Computed values

Crystal  Symmetry  Case  Theory  Average distance from Cu to its 12 nearest neighbors [Å]  Average distance from Au to its 12 nearest neighbors [Å]
Sn$_2$Pd$_2$AuCuAg$_2$  Pm  m/n superlattice, m = 1, n = 1  PBEsol  2.855  2.918